{"formula": "InGaZnO4 in a low-density amorphous state at 5.24 g/cm³", "case": "In atom (neighbours O at 2.09, 2.10 and 2.15 Å; H at 1.75 Å; nearest metal Ga at 3.05 Å; 1.75 Å from the defect) at an O vacancy holding one H (charge 0; as H on metal; the missing O was bonded to 2 In and 2 Zn; nearest metals In at 2.1 Å, Zn at 2.4 Å, In at 2.4 Å, Zn at 2.6 Å and Ga at 4.1 Å)", "xc": "r²SCAN", "remark": "not checked against measurements; a learned potential made the glass; this method's Ga and In couplings were 30 to 70% too small in two measured radicals; the isotropic part lacks core polarization; this form is never the stable one in HSE06", "Fermi contact term for ¹¹⁵In [MHz]": 867, "¹¹⁵In HFCC (smallest-magnitude principal component) [MHz]": 848, "middle eigenvalue of the In-115 hyperfine matrix (ordered by magnitude) [MHz]": 848, "¹¹⁵In A-tensor principal value (largest by absolute value) [MHz]": 906}